Simulation summary

r2SCAN+rVV10 predicts that Na3Pb2USe6 (space group C2/m, #12) has a volume of 26.7 Å³/atom.

r2SCAN shifted to the HSE06 gap gives Sc<sub>2</sub>MoO<sub>6</sub> (space group P4<sub>2</sub>/mnm) a refractive index at 589 nm (across c) of 2.45 and a refractive index at 589 nm (along c) of 2.52.

DFT (r2SCAN) predicts that PdCu4Au5 (space group P4/mmm) has a permittivity at 633 nm (ε1) of -11 and a permittivity at 633 nm (ε2) of 9.9.

DFT (r2SCAN) predicts that Cs<sub>2</sub>Pa<sub>3</sub>OsO<sub>12</sub> (space group R-3m) has a states at Fermi level with spin-orbit coupling of 0.27 per eV per atom.

DFT (r2SCAN) predicts that LaGe2 (space group Cmmm) has an electrons per atom (filled shells, Ge 4p) of 2.7 and a band centre from the Fermi level (filled shells, Ge 4p) of -3.24 eV.

DFT (r2SCAN) predicts that Ir<sub>4</sub>Zn<sub>3</sub>Ga (space group I4/mmm) has an elastic constant (C11) of 391 GPa, an elastic constant (C12) of 139 GPa, an elastic constant (C13) of 183 GPa, an elastic constant (C33) of 345 GPa, an elastic constant (C44) of 126 GPa and an elastic constant (C66) of 80.4 GPa.

DFT (r2SCAN) predicts that Sc<sub>6</sub>SeS<sub>5</sub> (space group C2/m) has an interband ε2 (3 eV) of 0.88 and an interband ε2 (5 eV) of 5.6.

DFT (r2SCAN) predicts that MgAu<sub>3</sub> (space group P6<sub>3</sub>/mmc) has an electrons per atom (filled shells, Au 5d) of 9.8 and a band centre from the Fermi level (filled shells, Au 5d) of -4.69 eV.

DFT (r2SCAN) predicts that Y<sub>2</sub>Ni<sub>3</sub>CuSi<sub>4</sub> (space group P-4m2) has a states at the Fermi level of 0.35 per eV per atom.

DFT (r2SCAN) predicts that Pd<sub>12</sub>CuGa<sub>3</sub> (space group P4/mmm) has a nearest neighbours (Pd–Cu) of 2.71 Å, a nearest neighbours (Pd–Ga) of 2.71 Å and a nearest neighbours (Pd–Pd) of 2.71 Å.

r2SCAN+rVV10 gives GeSb2Te4 (space group R3m) a distance to the next valence band of 0.57 eV.

DFT (r2SCAN) predicts that LaRu<sub>2</sub>C<sub>2</sub> (space group Fddd) has a mean Bader charge (La) of 1.51 e, a mean Bader charge (Ru) of 0.26 e and a mean Bader charge (C) of -1.01 e.